First-principles data

1. Sn3S4Se2 (space group C2/m, No. 12), two-dimensional crystal, 2L: GLLB-SC (remark: doubtful) electron band mass 0.37 mₑ
2. Sr12Si3GeO4 (space group Pm, No. 6): DFT-PBEsol E_form -1.4 eV per atom
3. KAuCdS2 (0 1 0) (space group P2/c, No. 13), 21.4 Å thick layer: DFT-HSE06 average nearest-neighbor distance 2.554 Å, separation of the film's two opposite outermost atomic planes 20.88 Å, min. internuclear distance 2.312 Å
4. K2FeC4O4 (space group Fddd, No. 70), neutral native carbon interstitial, relative to the pure elements, supercell of 44 atoms: DFT (LDA) (remark: doubtful: it includes the strain energy of another functional's geometry) energy of formation 2.4 eV
5. Rh3Sn (1 0 0) (space group I4/mmm, No. 139), 5.9 Å thick layer: DFT-r2SCAN surface energy γ 1.8 J/m²
6. TaCoTe2 (space group P21/c, No. 14), two-dimensional crystal, 2L: r2SCAN+rVV10 electron work function 4.5 eV
7. MgRhPdZn (space group F-43m, No. 216): rev-vdW-DF2 density of electronic states g(E) within roughly 0.4 eV on either side of the Fermi level 0.309 states/eV per atom
8. Mg7InSn2 (space group I4/mmm), (100) surface, 4.8 Å film: MS-B86bl computed E_g 0.0 eV
9. Sr2CuO3 (space group Immm, No. 71), substitutional selenium impurity at the oxygen site (next to 2 Cu), 1 of 15 replaced: HISS (remark: doubtful: the cells may differ in a second way, such as a distortion that only some of them made, so their differences needn't come from the stated change) density of electronic states g(E) within roughly 0.4 eV on either side of the Fermi level 0.101 states/eV per atom
10. Fe3Sn (space group Pm-3m, No. 221): TM density of electronic states g(E) within roughly 0.2 eV on either side of the Fermi level 0.683 states/eV per atom, average Fermi velocity 3.224 10⁵ m/s, spin polarisation of the electronic states near the Fermi level -12.23 %, maximum site-projected spin moment 2.360 Bohr magnetons [measured: Fe3Sn (D0_19, P63/mmc): ordered moment = 2.27 μB (for Fe, 77 K)]
11. Sn2Si5 (1 0 0) (space group C2/m, No. 12), 16.4 Å film with H-terminated surfaces: DFT (LDA) computed E_g 0.3 eV
12. NiNb2S4Se2, substitutional antimony impurity at the sulfur site (next to 3 Nb) in a sheet, 1 of 12 replaced: BEEF-vdW density of electronic states g(E) within roughly 0.4 eV on either side of the Fermi level 0.289 states/eV per atom
13. Ta2NbRu2Cu (1 1 0) (space group P4mm, No. 99), 8.5 Å thick layer: DFT (LDA) density of electronic states g(E) within roughly 0.2 eV on either side of the Fermi level 0.685 states/eV per atom
14. Ti6Zn5CoN2 (space group Imma, No. 74), widely separated impurity pair: DFT-r2SCAN density of electronic states g(E) within roughly 0.4 eV on either side of the Fermi level 0.708 states/eV per atom, pair interaction energy (negative = attractive) -0.059 eV
15. GdFeO3-type LaTiO3 (1 0 0), 5.6 Å thick layer: DFT-PBEsol electron work function 2.6 eV
16. CaMgNi2In4 (0 1 0) (space group Amm2, No. 38), 8.4 Å thick layer: DFT-PBEsol density of electronic states g(E) within roughly 0.2 eV on either side of the Fermi level 0.576 states/eV per atom
17. AuBi2Sb (10-10) (space group R-3m, No. 166), 5.0 Å thick layer: DFT-r2SCAN density of electronic states g(E) within roughly 0.2 eV on either side of the Fermi level 0.238 states/eV per atom
18. Cs2YbBrCl3 (space group Immm): DFT-HSE06 volume per atom 38 Å3/atom
19. UMoC2 (0 0 1) (space group Pnma, No. 62), 5.5 Å thick layer: LDA (VWN) (remark: doubtful: it includes the strain energy of another functional's geometry) surface energy γ 3.4 J/m²
20. YAgPd6O8 (space group Pm-3, No. 200), substitutional nitrogen impurity at the oxygen site, 1 of 16 replaced: DFT-HSE06 (remark: doubtful: it includes the strain energy of another functional's geometry) substitution energy 3.1 eV
21. MoPd5 (space group Cmmm, No. 65), neutral missing molybdenum atom, 36-site supercell: DFT-HSE06 density of electronic states g(E) within roughly 0.4 eV on either side of the Fermi level 0.616 states/eV per atom
22. ZnN6 (space group P1), B substituting for Zn, 1 in 4: DFT-HSE06 computed widest gap in the density of states around E_F 2.779 eV, computed E_LUMO − E_HOMO 2.779 eV, net magnetic moment of the simulation cell (spin only) 1 Bohr magnetons, maximum site-projected spin moment 0.274 Bohr magnetons
23. Ti3Sn12S15P2Se13 (space group Cm), close pair: r2SCAN+D3(BJ) pair interaction energy (negative = attractive) -0.308 eV
24. Ir2ZnAl, (110) surface slab, ca. 13 Å thick, outermost iridium exchanged for cobalt: DFT-r2SCAN (remark: doubtful) density of electronic states g(E) within roughly 0.2 eV on either side of the Fermi level 0.373 states/eV per atom